Formula	Symmetry	Case	Method	Remark	Result
Au₂AsPO₈	P4̄	-	HSE06 hybrid DFT	-	theoretical E_g 3.4 eV
InMoTiC	P6₃mc	-	PET-OMat-S (machine-learned potential)	-	V/N 15 A^3/atom
Sc₂Zn₂S₂Se₃	P3̄m1	-	rev-vdW-DF2	-	D_calc 4.093 g/cm^3; avg. NN distance r_NN 2.497 Å; unit-cell edge length a 3.915 Å; length of lattice vector c 15.95 Å; mean distance between the scandium site and the 4 closest atoms 2.521 Å
SrCaFeGeO6	P42/mmc	-	DFT (PBEsol)	doubtful	spin polarization near E_F -33.15 %
Al₅Ga₃PAs₇	R3m	on the lattice of In3Al5PAs7	r2SCAN meta-GGA	-	theoretical minimum direct energy gap 1.056 eV
CsAu	Pm-3m	-	rev-vdW-DF2	-	effective mass of electrons 0.26 m₀
WCaF₆	Fm3̄m	-	PET-MAD-S 1.6 (machine-learned potential)	-	E_f -3.1 eV per atom
Al₄Nb₂Lu	I4/mmm	-	DFT (PBEsol)	-	density of states N(E) averaged over approximately E_F ± 0.2 eV 0.491 states/eV per atom
NbAg₃Se₂Te₂	Fmm2	-	optB88-vdW	-	effective mass of electrons 0.61 m₀
Bi₂MgTe₄	R3̄m	-	optPBE-vdW	-	lowest ω_opt(Γ) (< 0 if imaginary) 27.41 cm⁻¹
Zn₂HgMgTe₂Se₂	P1	-	r2SCAN meta-GGA	-	effective mass of electrons 0.12 m₀
NbMnPd6	P4/mmm	-	OFR2	-	density of states N(E) averaged over approximately E_F ± 0.2 eV 0.364 states/eV per atom; spin polarization near E_F 26.35 %; highest spin magnetic moment among all atomic sites 4.073 Bohr magnetons
Pd₄Co₄Mn	I4/mmm	-	PBEsol+DMFT	-	maximum long-time d-shell magnetic moment in the paramagnetic phase 3.894 Bohr magnetons; largest instantaneous d-shell magnetic moment 3.995 Bohr magnetons
C9H10P2	P21	-	SCAN+rVV10	doubtful	effective mass of electrons 4.43 m₀
Co₆MnV	P6̄m2	-	PET-OMat-S (machine-learned potential)	-	Voigt–Reuss–Hill shear modulus 125.9 GPa; Hill Young's modulus E_H 301.9 GPa; elastic stiffness c11 361.1 GPa; elastic stiffness c12 99.32 GPa; elastic stiffness c13 52.85 GPa; elastic stiffness c33 375.4 GPa
OsLiI₆	R3̄m	at 1 GPa	r2SCAN meta-GGA	doubtful: the cells may be in different spin or electronic states, so their differences needn't come from the stated change	net magnetic moment μ 0.4 μB per atom